{"compound": "Zn at the fcc Cu Σ13 (431)[-111] symmetric tilt boundary", "system": "one solute atom per 0.98 nm²", "method": "r2SCAN meta-GGA", "remark": "this method missed its lab check", "E_seg at the most favorable segregation site, relative to a substitutional site in bulk Cu (negative if bound) [eV]": -0.19}